First-principles data

At the PET-OMat-S (machine-learned potential) level, IrBaTe (#187) shows a shear modulus (Hill average) of 13.06 GPa, a Young's modulus (Hill average) of 36.72 GPa, an elastic constant C11 of 103.6 GPa, an elastic constant C12 of 94.98 GPa, an elastic constant C13 of 33.42 GPa and an elastic constant C33 of 83.14 GPa.
According to PET-OMat-S (machine-learned potential), Co4AsP3SeS3 (R3) has a shear modulus (Hill average) of 100.4 GPa, a Young's modulus (Hill average) of 242.6 GPa, an elastic constant C11 of 275.0 GPa, an elastic constant C12 of 73.12 GPa, an elastic constant C13 of 77.73 GPa and an elastic constant C33 of 239.0 GPa.
According to PET-MAD-S 1.6 (machine-learned potential), Sn₂TaZrS₈ (#12) has a shear modulus (Hill average) of 25.61 GPa, a Young's modulus (Hill average) of 63.45 GPa, a Poisson's ratio (Hill average) of 0.239, a longitudinal speed of sound in a polycrystal of 4.080 km/s, a transverse speed of sound in a polycrystal of 2.391 km/s and an elastic Debye temperature of 274.9 K.
At the PET-OMat-S (machine-learned potential) level, Ga3AlP2N2 (Amm2) shows a shear modulus (Hill average) of 69.04 GPa, a Young's modulus (Hill average) of 170.5 GPa, a Poisson's ratio (Hill average) of 0.235, a Vickers hardness (empirical estimate) of 10.43 GPa, a longitudinal speed of sound in a polycrystal of 6.806 km/s and a transverse speed of sound in a polycrystal of 4.006 km/s.
According to PET-OMat-S (machine-learned potential), Fe₄VNb₃Sb₄ (#215) has a shear modulus (Hill average) of 81.74 GPa, a Young's modulus (Hill average) of 209.7 GPa, a highest zone-centre vibration of the computed cell of 319.4 cm⁻¹, an energy of mixing from NbFeSb and VFeSb in the F-43m structure of 7.549 meV/atom, a Poisson's ratio (Hill average) of 0.283 and a longitudinal speed of sound in a polycrystal of 5.706 km/s.
At the MACE-MPA-0 (machine-learned potential) level, Al₂Ga₂Mg (#139) shows a shear modulus (Hill average) of 11.93 GPa, a Young's modulus (Hill average) of 33.60 GPa, an elastic constant C11 of 79.43 GPa, an elastic constant C12 of 48.96 GPa, an elastic constant C13 of 46.60 GPa and an elastic constant C33 of 117.4 GPa.
According to DFT (PBEsol), In₇N₂P₅ (#160) has a shear modulus (Hill average) of 31.45 GPa, a Young's modulus (Hill average) of 82.80 GPa, an elastic constant C11 of 118.6 GPa, an elastic constant C12 of 52.34 GPa, an elastic constant C13 of 47.53 GPa and an elastic constant C33 of 145.7 GPa.
According to PET-OMAD-S (machine-learned potential), BiIrZr (#216) has a shear modulus (Hill average) of 42.23 GPa, a Young's modulus (Hill average) of 114.4 GPa, an elastic constant C11 of 188.1 GPa, an elastic constant C12 of 103.2 GPa, an elastic constant C44 of 42.08 GPa and a Poisson's ratio (Hill average) of 0.355.
According to PET-OMAD-S (machine-learned potential), Zn₂CuBa (#160) has a shear modulus (Hill average) of 16.48 GPa, a Young's modulus (Hill average) of 44.13 GPa, an elastic constant C11 of 100.5 GPa, an elastic constant C12 of 42.84 GPa, an elastic constant C13 of 18.45 GPa and an elastic constant C33 of 67.18 GPa.
According to PET-OMAD-S (machine-learned potential), ScZnRbBr₆ (#149) has a shear modulus (Hill average) of 7.38 GPa, a Young's modulus (Hill average) of 19.11 GPa, an elastic constant C11 of 33.57 GPa, an elastic constant C12 of 15.03 GPa, an elastic constant C13 of 6.56 GPa and an elastic constant C33 of 22.42 GPa.
At the PET-OMAD-S (machine-learned potential) level, CGe₃Si₆ (#44) shows a shear modulus (Hill average) of 53.58 GPa, a Young's modulus (Hill average) of 134.7 GPa, a Poisson's ratio (Hill average) of 0.257, a Vickers hardness (empirical estimate) of 8.091 GPa, a longitudinal speed of sound in a polycrystal of 6.809 km/s and a transverse speed of sound in a polycrystal of 3.893 km/s.
At the DFT-LDA level, rock-salt BaO (Fm-3m) shows a shear modulus (Hill average) of 40.68 GPa, a Young's modulus (Hill average) of 105.5 GPa, an elastic constant C11 of 156.0 GPa, an elastic constant C12 of 51.37 GPa, an elastic constant C44 of 34.37 GPa and a highest zone-centre vibration of the computed cell of 168.0 cm⁻¹. In the lab, BaO (Fm-3m) shows a shear modulus of 36 GPa (cubic, single crystal, 298 K, Hill average from single-crystal moduli), a C11 of 121 GPa (rocksalt), a C12 of 48.1 GPa (single crystal, 293 K, ultrasonic) and a C44 of 34.4 GPa (rocksalt).
According to PET-OMat-S (machine-learned potential), TiNb₃TaN₅ (#156) has a shear modulus (Hill average) of 203.2 GPa, a Young's modulus (Hill average) of 498.9 GPa, an elastic constant C11 of 567.4 GPa, an elastic constant C12 of 169.3 GPa, an elastic constant C13 of 139.0 GPa and an elastic constant C33 of 728.5 GPa.
At the SevenNet-l3i5 (machine-learned potential) level, PtPd₂V (#123) shows a shear modulus (Hill average) of 76.46 GPa, a Young's modulus (Hill average) of 203.1 GPa, an elastic constant C11 of 259.8 GPa, an elastic constant C12 of 164.9 GPa, an elastic constant C13 of 163.1 GPa and an elastic constant C33 of 275.3 GPa.
At the SevenNet-l3i5 (machine-learned potential) level, Zr₃CN (#148) shows a shear modulus (Hill average) of 66.85 GPa, a Young's modulus (Hill average) of 178.6 GPa, an elastic constant C11 of 263.1 GPa, an elastic constant C12 of 132.3 GPa, an elastic constant C13 of 142.8 GPa and an elastic constant C33 of 272.6 GPa.
According to MACE-MPA-0 (machine-learned potential), ZnNiAuSr (#160) has a shear modulus (Hill average) of 16.29 GPa, a Young's modulus (Hill average) of 44.16 GPa, an elastic constant C11 of 109.3 GPa, an elastic constant C12 of 66.18 GPa, an elastic constant C13 of 18.16 GPa and an elastic constant C33 of 67.56 GPa.